Formula; Space group; Case; Functional; Remark; Formation energy per atom [eV per atom]
CrBr2Cl; -; sheet; PW91; -; -1.09
V₂PAsS₆; Cm; two-dimensional crystal, 1L nanosheet; DFT (LDA); doubtful: it includes the strain energy of another functional's geometry; -0.58